Simulation summary

Formula  Space group  System  Method  Remark  Result
Ti6Sn2O  P-3m1  -  r2SCAN+rVV10  -  DOS near E_F (about ±0.4 eV) 0.902 states/eV per atom
Pd₄BiSe  C2/m  Pt dopant on a Pd site (next to 1 Bi, 7 Pd and 3 Se), 1 out of 16  DFT (PBEsol)  -  DOS near E_F (about ±0.4 eV) 0.493 states/eV per atom
CrIr₃  Pm3̄m  Ru dopant on an Ir site, 1 out of 24  DFT (PBEsol)  -  DOS near E_F (about ±0.4 eV) 0.774 states/eV per atom; spin polarization near the Fermi level 34.21 %; net spin magnetization integrated over the cell 8.979 μB; largest local spin magnetic moment μ_spin 1.610 μB
Rh₃Ni  Pmmm  neutral antisite Rh on the Ni sublattice, periodic cell with 32 atoms  DFT-LDA  -  DOS near E_F (about ±0.4 eV) 1.564 states/eV per atom
Cu3Pt2Ag4  Fmm2  -  BEEF-vdW  -  DOS near E_F (about ±0.4 eV) 0.352 states/eV per atom
Pd₃Ni₃GeSi₅  P4mm  Pt dopant on a Ni site (site 2 of 3), 1 out of 12  SOGGA  -  DOS near E_F (about ±0.4 eV) 0.310 states/eV per atom
AuHf  P4/nmm  neutral O in an interstitial position, periodic cell with 32 atoms  vdW-DF-cx  -  DOS near E_F (about ±0.4 eV) 0.466 states/eV per atom
Sc₂Pt₈As  P4/mmm  -  HSE06 hybrid DFT  -  DOS near E_F (about ±0.4 eV) 0.332 states/eV per atom
SnSi₃C₂Ge₂  P3m1  In dopant on a Si site (next to 3 C and 1 Ge), 1 out of 12  AM05  -  DOS near E_F (about ±0.4 eV) 0.085 states/eV per atom
Mg₃Y₂Cu  R3̄m  Co dopant on a Cu site, 1 out of 4  HSE06 hybrid DFT  -  DOS near E_F (about ±0.4 eV) 0.668 states/eV per atom
Mo  Im3̄m  substitutional Sc impurity, 1 out of 32  OFR2  doubtful  DOS near E_F (about ±0.4 eV) 0.594 states/eV per atom
MnP-type NiSi  Pnma  -  optB86b-vdW  -  DOS near E_F (about ±0.4 eV) 0.277 states/eV per atom
Zn₂Ga  I4/mmm  In dopant on a Ga site, 1 out of 9  HSE06 hybrid DFT  -  DOS near E_F (about ±0.4 eV) 0.229 states/eV per atom
Ti8CN4  P-4m2  Nb substituting for Ti (site 4 of 4), 1 in 16  r2SCAN+SOC  -  DOS near E_F (about ±0.4 eV) 0.524 states/eV per atom
TiTa₂NbCo₈  Pmm2  -  DFT (PBEsol)  -  DOS near E_F (about ±0.4 eV) 1.421 states/eV per atom; spin polarization near the Fermi level -9.69 %; largest local spin magnetic moment μ_spin 0.343 μB
NbPtSi  Pnma  Co dopant on a Pt site, dopant: Co, 25%  r2SCAN-L  -  DOS near E_F (about ±0.4 eV) 0.565 states/eV per atom
YAuSi  P63mc  neutral Au vacancy, 24-atom cell  optB88-vdW  -  DOS near E_F (about ±0.4 eV) 0.441 states/eV per atom
Sn₃Ge₅  Pmm2  neutral missing Sn atom (site 2 of 3), periodic cell with 32 atoms  DFT-LDA  -  DOS near E_F (about ±0.4 eV) 0.229 states/eV per atom
Fe₅Co₃B₄  Cm  -  HISS  -  DOS near E_F (about ±0.4 eV) 0.262 states/eV per atom; spin polarization near the Fermi level -14.17 %; largest local spin magnetic moment μ_spin 3.204 μB
TiPdAu₆  C2/m  Cd dopant on a Pd site, 1 out of 4  DFT (PBEsol)  -  DOS near E_F (about ±0.4 eV) 0.555 states/eV per atom
Li₃MgW₂Pd₁₈  I4mm  -  DFT (PBEsol)  -  DOS near E_F (about ±0.4 eV) 0.797 states/eV per atom; ΔH_mix relative to Mg₂WPd₉ (P4/mmm) and Li₂WPd₉ (P4/mmm) 2.682 meV/atom
CrPd₉Ag₂  P4/mmm  Fe dopant on a Cr site, 1 out of 4  DFT (PBEsol)  not the ground state  DOS near E_F (about ±0.4 eV) 1.115 states/eV per atom; spin polarization near the Fermi level 14.26 %; largest local spin magnetic moment μ_spin 3.380 μB
Y₂PtAg  P4/mmm  -  DFT (PBEsol)  -  DOS near E_F (about ±0.4 eV) 0.695 states/eV per atom
ScNbAs  P4/nmm  Ti dopant on a Sc site, 1 out of 8  DFT (PBEsol)  -  DOS near E_F (about ±0.4 eV) 0.596 states/eV per atom